L10 NiFe (No. 123), (001) biaxial strain, ε∥ = +0.75%
functional: DFT-PBEsol
average DOS within approximately ±0.4 eV of the Fermi level: 0.795 states/eV per atom
spin polarization ratio near the Fermi energy: -37.28 %
maximum atom-resolved spin moment: 2.596 μ_B
measured: unstrained Fe0.5Ni0.5 (alloy, Fm-3m): ordered moment 2.54 μB (single crystal, for Fe, 300 K, disordered, neutron scattering)

Zr5GaSn3 (No. 193)
functional: DFT-PBEsol
average DOS within approximately ±0.4 eV of the Fermi level: 0.588 states/eV per atom

ThIrCd (No. 189)
functional: DFT (r2SCAN)
average DOS within approximately ±0.4 eV of the Fermi level: 0.679 states/eV per atom

TaMo3N4 (No. 187), Bi_Ta, on 1 of 4 sublattice sites
functional: DFT-PBE
average DOS within approximately ±0.4 eV of the Fermi level: 0.379 states/eV per atom

SnSi7C6Ge2 (No. 6), neutral V_C (site 5 of 6), 32-site supercell
functional: r²SCAN+D3(BJ)-ATM
average DOS within approximately ±0.4 eV of the Fermi level: 0.098 states/eV per atom

TaW2 (No. 69), neutral W_Ta, -1.2% equibiaxial strain in (001) ∥ cubic {110}, supercell size: 36 atoms
functional: DFT (r2SCAN)
average DOS within approximately ±0.4 eV of the Fermi level: 0.435 states/eV per atom

MoSi (No. 198), Ga_Si, Ga doping level: 12.5%
functional: r²SCAN+rVV10
remark: doubtful: the average over energy may be far from the value at the Fermi level itself, and can even change the other way
average DOS within approximately ±0.4 eV of the Fermi level: 0.590 states/eV per atom

Cr3Ga (Pm-3n)
functional: DFT-PBE
average DOS within approximately ±0.4 eV of the Fermi level: 0.651 states/eV per atom

Mo3CoB3 (Cmcm)
functional: PW91
average DOS within approximately ±0.4 eV of the Fermi level: 0.472 states/eV per atom

Ge2PbC3, 2D form, biaxial strain ε∥ = +1.2%
functional: DFT-PBEsol
average DOS within approximately ±0.4 eV of the Fermi level: 0.170 states/eV per atom

NaAlTe2 (No. 38), neutral Al_Na, 36-site supercell
functional: DFT (LDA)
average DOS within approximately ±0.4 eV of the Fermi level: 0.293 states/eV per atom

cubic double perovskite Ba2MgReO6
functional: DFT-PBE
remark: doubtful
average DOS within approximately ±0.4 eV of the Fermi level: 0.344 states/eV per atom
spin polarization ratio near the Fermi energy: 60.20 %

OsRu3B8 (Amm2), neutral Ru vacancy (site 2 of 2), 36-atom cell
functional: DFT (r2SCAN)
average DOS within approximately ±0.4 eV of the Fermi level: 0.193 states/eV per atom

Ge3C (No. 186), neutral Cu_i, 32-site supercell
functional: DFT-PBE
average DOS within approximately ±0.4 eV of the Fermi level: 0.207 states/eV per atom

ordered Hf0.5Zr0.5W2 (No. 216), Ta_W, on 1 of 16 sublattice sites
functional: DFT-PBEsol
average DOS within approximately ±0.4 eV of the Fermi level: 0.510 states/eV per atom

W3MoS4Te4 (Pm), neutral S vacancy (site 1 of 4), 24-atom cell
functional: DFT-PBEsol
average DOS within approximately ±0.4 eV of the Fermi level: 0.335 states/eV per atom

Ti2CrN3 (No. 71), Bi_Ti, Bi doping level: 10%
functional: DFT (LDA)
average DOS within approximately ±0.4 eV of the Fermi level: 0.394 states/eV per atom
spin polarization ratio near the Fermi energy: -2.37 %
total spin magnetic moment of the cell: 9.831 μ_B
maximum atom-resolved spin moment: 2.406 μ_B

HfTiSiGe (No. 1)
functional: DFT-PBE
average DOS within approximately ±0.4 eV of the Fermi level: 0.397 states/eV per atom

NbRuAl2 (No. 119), Cu_Ru, on 1 of 8 sublattice sites
functional: DFT-PBEsol
average DOS within approximately ±0.4 eV of the Fermi level: 0.551 states/eV per atom

C16 Zr2Fe
functional: r²SCAN+rVV10
average DOS within approximately ±0.4 eV of the Fermi level: 0.973 states/eV per atom

RhAl2 (No. 123)
functional: DFT (r2SCAN)
average DOS within approximately ±0.4 eV of the Fermi level: 0.346 states/eV per atom

GeSi3C3Sn (No. 156)
functional: DFT-PBEsol
average DOS within approximately ±0.4 eV of the Fermi level: 0.154 states/eV per atom

SrPd2Ge2 (No. 139), Si_Ge, on 1 of 10 sublattice sites
functional: DFT (r2SCAN)
average DOS within approximately ±0.4 eV of the Fermi level: 0.515 states/eV per atom

TaIrSi (Pnma)
functional: MS2
average DOS within approximately ±0.4 eV of the Fermi level: 0.305 states/eV per atom